Calculated properties

Q: What does vdW-DF-cx give for an AsLa$_2$Pd$_2$Si(11$\bar{2}$0) slab (P$\bar{6}$m2, hexagonal) (d$_{slab}$ = 10.7 Å) (remark: doubtful: it includes the strain energy of another functional's geometry)?
A: The surface energy per unit area is 1.48 J m⁻².

Q: What does HSE give for a (100)-oriented surface of sodium lithium iodide (Na$_4$LiI$_5$) (Immm, orthorhombic) (d$_{slab}$ = 6.7 Å)?
A: The computed bandgap is 3.92 eV.

As measured, TiO2 (anatase, I41/amd) has a mean surface energy of 0.7 J/m².
Task: estimate the WC result for the (110) surface of anatase TiO2 (I41/amd) (5.3 Å film) (remark: doubtful: it includes the strain energy of another functional's geometry).
Answer: surface energy per unit area 1.04 J m⁻²

Task: estimate the HSE result for the Ca-Y-Ag compound Ca$_2$YAg (P4mm, tetragonal) (remark: doubtful: it includes the strain energy of another functional's geometry).
Answer: heat of formation -0.11 eV atom⁻¹

Task: estimate the HISS result for the Zr-Mn-Rh compound Zr$_2$MnRh (P4/mmm, tetragonal).
Answer: average band velocity magnitude at E$_F$ 4.797 10⁵ m/s

Task: estimate the HSE03 result for Sn substituting for Bi (site 3 of 3) in BiTeO4 (C2) (1 in 4).
Answer: computed energy gap between occupied and unoccupied states 1.040 eV, net magnetic moment of the simulation cell (spin only) 1 μ_B and largest local spin magnetic moment μ$_{spin}$ 0.263 μ_B

Task: estimate the GGA-PBEsol result for a (11$\bar{2}$0)-oriented surface of niobium tungsten carbide (Nb$_3$WC$_4$) (R$\bar{3}$m, rhombohedral) (d$_{slab}$ = 4.7 Å).
Answer: E$_{vac}$ − E$_F$ 4.26 eV

Q: What does GGA-PBEsol give for In substituting for Ga (In$_\text{Ga}$) in Zr-Ru-Ga compound Zr$_3$Ru$_4$Ga (R$\bar{3}$m, rhombohedral) (substituted fraction x = 1/4)?
A: The energy of substitution is 0.58 eV.

Task: estimate the rVV10 result for a sheet of AgC4N3 (Ima2) (1 layer).
Answer: electron affinity (EA) 2.60 eV

Task: estimate the BLYP result for the (100) surface of Ni4GeSi (Pmn21) (7.5 Å film).
Answer: E$_{vac}$ − E$_F$ 4.58 eV

Q: What does r²SCAN give for a neutral C vacancy (site 3 of 3) in Ta2W3C5 (Amm2) (30-atom cell)?
A: The average outward movement of the atoms coordinating the defect site is 0.041 Å and the maximum change in position of a host atom is 0.046 Å.

Q: What does GGA-PBEsol give for a (110)-oriented surface of indium aluminum arsenide (In$_2$AlAs$_3$) (C222$_1$, orthorhombic) (d$_{slab}$ = 11.3 Å)?
A: The average distance from each atom to its closest neighbor is 2.566 Å, the geometric slab thickness excluding atomic radii is 9.882 Å and the shortest interatomic distance is 2.459 Å.

Q: What does HISS give for a (11$\bar{2}$0)-oriented surface of rubidium cadmium indium chloride (RbCdInCl$_6$) (P312, trigonal) (d$_{slab}$ = 6.7 Å) (remark: doubtful: it includes the strain energy of another functional's geometry)?
A: The surface energy per unit area is 0.14 J m⁻².

Q: What does LDA give for a (010)-oriented surface of calcium tin selenide (CaSn$_2$Se$_3$) (C2/m, monoclinic) (d$_{slab}$ = 12.7 Å)?
A: The electron affinity (EA) is 4.68 eV.

Q: What does r²SCAN give for Ag$_8$AsPSb (C2, monoclinic)?
A: The mass density is 8.526 g cm⁻³, the average distance from each atom to its closest neighbor is 2.623 Å, the lattice parameter a is 8.057 Å, the cell parameter along the b axis is 11.41 Å, the c lattice constant is 4.654 Å and the ∠(a, c) of the conventional cell is 96.97 deg.

Task: estimate the r²SCAN result for BaFeAl3 (Pm-3m).
Answer: lattice parameter a 4.686 Å

Q: What does HSE give for the Co-Ni-Cu compound Co$_4$NiCu$_2$ (C2/m, monoclinic) (remark: doubtful)?
A: The atomic volume is 12.1 A^3/atom.

Q: What does TASK give for Zr substituting for Al in rhombohedral BiAlO3 (R3c) (1 in 8)?
A: The computed width of the largest electronic gap close to E$_F$ is 3.751 eV and the computed energy gap between occupied and unoccupied states is 0.000 eV.

Q: What does r²SCAN give for niobium tungsten rhenium selenide (Nb$_2$WReSe$_8$) (Pmm2, orthorhombic)?
A: The density of states within about 0.4 eV of the Fermi energy is 0.372 states/eV per atom, the spin polarization near the Fermi level is -23.98 % and the largest local spin magnetic moment μ$_{spin}$ is 0.470 μ_B.

Q: What does r²SCAN give for a neutral missing Ti atom (v$_\text{Ti}$) (4-fold site) in titanium zinc nitride (Ti$_4$ZnN$_2$) (Cmcm, orthorhombic) (supercell of 42 atoms)?
A: The average outward movement of the atoms coordinating the defect site is 0.139 Å and the maximum change in position of a host atom is 0.140 Å.

Q: What does optPBE-vdW give for the (11-20) surface of FrZnBi (P-6m2) (11.7 Å film)?
A: The electron affinity (EA) is 3.19 eV.

Task: estimate the PET-MAD-S 1.6 (machine-learned potential) result for the Ir-Cd compound Ir$_7$Cd (Immm, orthorhombic).
Answer: atomic volume 14.7 A^3/atom

Q: What does r²SCAN give for Te substituting for Cl (Te$_\text{Cl}$) in cesium sodium vanadium chloride (Cs$_2$NaVCl$_6$) (Fm$\bar{3}$m, cubic) (doped with 8.33% tellurium)?
A: The density of states within about 0.4 eV of the Fermi energy is 0.103 states/eV per atom, the spin polarization near the Fermi level is 99.38 %, the net magnetic moment of the simulation cell (spin only) is 3 μ_B and the largest local spin magnetic moment μ$_{spin}$ is 1.823 μ_B.

Q: What does r²SCAN give for InAl3As3Sb (Cm)?
A: The hole effective mass m$_h$* harmonically averaged over directions is 0.211 m₀.